First-principles data

crystal	space group	method	result
BaH6Hf	P2/c, No. 13	r2SCAN	minimum Hf–H interatomic distance 1.92 Å; minimum Ba–H interatomic distance 2.52 Å
Li2CuHgF8	C2/m	r2SCAN	minimum Cu–F interatomic distance 1.78 Å; minimum Li–F interatomic distance 1.93 Å; minimum Hg–F interatomic distance 2.04 Å
Pd2SnSr2	C2/c, No. 15	r2SCAN	minimum Pd–Sn interatomic distance 2.74 Å; minimum Sr–Pd interatomic distance 3.18 Å
Co2Ni3Pd	R-3m, No. 166	r2SCAN	minimum Co–Ni interatomic distance 2.48 Å; minimum Ni–Pd interatomic distance 2.52 Å
BiPd6Te	P4/mmm, No. 123	r2SCAN	minimum Pd–Bi interatomic distance 2.88 Å; minimum Pd–Pd interatomic distance 2.88 Å; minimum Pd–Te interatomic distance 2.88 Å
Au6Hf2Zr	C2/m, No. 12	r2SCAN	minimum Au–Au interatomic distance 2.87 Å; minimum Hf–Au interatomic distance 2.87 Å; minimum Zr–Au interatomic distance 2.87 Å
InP2Pd7Sb2	I4/mmm, No. 139	r2SCAN	minimum Pd–P interatomic distance 2.33 Å; minimum Pd–Sb interatomic distance 2.70 Å; minimum Pd–In interatomic distance 2.75 Å
Tl3Mg2Cl7	Cmmm	r²SCAN+rVV10	minimum Mg–Cl interatomic distance 2.42 Å; minimum Tl–Cl interatomic distance 3.32 Å
Ca4PbBiF	Cmcm	r²SCAN+rVV10	minimum Ca–F interatomic distance 2.37 Å; minimum Ca–Pb interatomic distance 3.16 Å; minimum Ca–Bi interatomic distance 3.26 Å
CaSn2Sr2	C2/m, No. 12	r2SCAN	minimum Sn–Sn interatomic distance 2.99 Å; minimum Ca–Sn interatomic distance 3.16 Å; minimum Sr–Sn interatomic distance 3.39 Å
AgGa2PdSc4	R-3m, No. 166	r2SCAN	minimum Sc–Pd interatomic distance 2.83 Å; minimum Sc–Ga interatomic distance 2.87 Å; minimum Sc–Ag interatomic distance 2.93 Å
BaNpO6Sc	P-31c, No. 163	r2SCAN	minimum Np–O interatomic distance 2.01 Å; minimum Sc–O interatomic distance 2.11 Å; minimum Ba–O interatomic distance 2.72 Å
Bi4Pt3Te2	P31m, No. 157	r²SCAN+rVV10	minimum Pt–Te interatomic distance 2.68 Å; minimum Pt–Bi interatomic distance 2.76 Å
BiMg3	Pm-3m, No. 221	r2SCAN	minimum Mg–Bi interatomic distance 3.24 Å; minimum Mg–Mg interatomic distance 3.24 Å
Cl6LaMgRb	P-31c, No. 163	r²SCAN+rVV10	minimum Mg–Cl interatomic distance 2.52 Å; minimum La–Cl interatomic distance 2.79 Å; minimum Rb–Cl interatomic distance 3.23 Å
Cu5O18Te3Zn4	C2/c, No. 15	r²SCAN+U	minimum Cu–O interatomic distance 1.91 Å; minimum Te–O interatomic distance 1.91 Å; minimum Zn–O interatomic distance 1.91 Å